Calculated properties

formula & method & remark & result \\
\hline
Ru(CH3NC(CH3)NCH2)* → Ru* + CH3NC(CH3)NCH2* on Ru(10-11) & harmonic transition-state theory on r²SCAN+rVV10//rev-vdW-DF2 & the same calculation in rev-vdW-DF2 missed its lab check on barriers; an earlier saddle may be higher & log10 of the forward rate constant in s⁻¹ (200 °C) 7.5; log10 of the forward rate constant in s⁻¹ (300 °C) 8.3; log10 of the forward rate constant in s⁻¹ (400 °C) 8.9; log10 of the backward rate constant in s⁻¹ (300 °C, per site at unit coverages) 4.5 \\
the reaction CH3NCCH2* → CH2CNCH2* + H* on Si-terminated NiSi2(111) & harmonic transition-state theory on rev-vdW-DF2 & this method missed its lab check on barriers & log10 of the forward rate constant in s⁻¹ (200 °C) 1.7; log10 of the forward rate constant in s⁻¹ (300 °C) 3.6; log10 of the forward rate constant in s⁻¹ (400 °C) 4.9; log10 of the backward rate constant in s⁻¹ (300 °C, per site at unit coverages) 9.1; log10 of the reaction probability per collision from the gas (300 °C) 0.0 \\